Calculated properties

LuPaO4 (P4/mmm) by HSE06 hybrid DFT -> calculated lowest direct bandgap 4.21 eV, calculated SOC-corrected band gap 3.90 eV
LiGe2Br5 (C2/c) by r²SCAN+rVV10 -> total magnetic moment per atom 0.00 μB/atom
LiBS2 (I-42d) by r2SCAN meta-GGA -> lowest exciton binding energy including phonon screening 0.0724 eV, radius of the lowest excitonic state with phonon screening 13.2 Å, energy below which phonons contribute 90% of the ionic screening 91 meV, relative reduction in the lowest exciton's binding energy due to phonon screening 40 %, E_b(direct exciton)/ħω(highest polar phonons) 0.80
Ba2YPaO6 (Fm-3m) by HSE06 hybrid DFT -> calculated lowest direct bandgap 5.56 eV
NiCuZn (P4mm) by r2SCAN meta-GGA -> room-temperature resistivity 4.2 uOhm cm
NaSnBr3 (R3c) by r²SCAN+rVV10 -> maximum electromechanical coupling coefficient k_t² 42.9 %, piezoelectric coefficient e_33 along the direction of its maximum 1.58 C/m2, highest e31,f of a substrate-clamped film 1.21 C/m2, maximum energy harvesting figure of merit e31,f²/ε 4.5 GPa, d_h 91.0 pC/N, minimum principal piezoelectric strain coefficient for a field along the polar axis 17.4 pC/N
NaSrAs (Pnma) by HSE06+D3 -> calculated lowest direct bandgap 2.00 eV, crystallographic density D_x 4.06 g cm⁻³, energy relative to competing phases 9 meV/atom
Pa5SiSb3 (P63/mcm) by r²SCAN+rVV10 -> formation energy per atom -0.61 eV atom⁻¹
LaLuW2N6 (Pc) by r²SCAN, of the electrons alone, at long wavelengths -> optical anisotropy Δn 0.435, refractive index (RI) 3.419
Ti3Mo2Si3C (P63/mcm) by PBEsol, Reuss's bound at 300 K -> bulk modulus in the Reuss approximation at 300 K calculated with the PBEsol functional 198.1 GPa
NaBa2CuO4 (P4/mmm), temperature: 300 by Boltzmann equation in PET-MAD (on a structure that the potential relaxed and DFT didn't) -> phonon mean free path at 50% cumulative lattice thermal conductivity at 300 K (BTE, machine-learning potential) 15.9 nm
ScTeCl (P42/mmc) by r²SCAN, of the electrons alone, at long wavelengths -> optical anisotropy Δn 0.667, refractive index (RI) 2.523
LiCaCu2N2 (P-4m2) by r2SCAN meta-GGA -> crystallographic density D_x 4.23 g cm⁻³, energy relative to competing phases 120 meV/atom, cohesive energy per atom 3.84 eV atom⁻¹, density of states at the Fermi energy 0.34 per eV per atom
CdInCl3 (R3m) by at 0 K, r²SCAN+rVV10 -> largest linear electro-optic coefficient at constant strain 16.76 pm/V, clamped Pockels figure of merit n³r maximised over direction 126.8 pm/V, maximum ratio of clamped n³r to the dielectric constant in the field direction 4.26 pm/V
PbHfO3 (R3c) by r²SCAN, of the electrons alone, at long wavelengths -> refractive index (RI) 2.329, optical anisotropy Δn 0.037
LuPdGe (P-62m) by r2SCAN meta-GGA -> crystallographic density D_x 10.71 g cm⁻³, energy relative to competing phases 16 meV/atom, cohesive energy per atom 5.08 eV atom⁻¹, density of states at the Fermi energy 0.50 per eV per atom
Na4HgSb2 (R-3m) by an optimally tuned hybrid (PBE-based, with a spin-orbit correction) -> excess of the minimum direct energy gap over E_g as predicted by the optimally tuned hybrid 0.29 eV
LiB2O3F (R3) by r2SCAN meta-GGA -> formation energy per atom -2.72 eV atom⁻¹
2H-TaS2 by r²SCAN, for the best-conducting or the mean polarisation -> lowest plasmon energy ħω_p (highest-conductivity or averaged polarization) 1.16 eV
NiGeSe (P21/c) by r²SCAN+rVV10 -> total magnetic moment per atom 0.00 μB/atom
beta-K2CO3 by r2SCAN meta-GGA -> formation energy per atom -1.91 eV atom⁻¹; vs measured: K2CO3 (P21/c): formation enthalpy -1151 kJ/mol, or -1.9882 eV/atom (298 K)
KMg4InAs4 (I-4m2) by HSE06 hybrid DFT -> calculated lowest direct bandgap 1.08 eV
TlAlTeO6 (P312) by HSE06 hybrid DFT -> formation energy per atom -1.50 eV atom⁻¹
Cs2PdI6 (I4/mmm) by r²SCAN+rVV10, averaged at 300 K -> avg. m_h* 1.18 m_e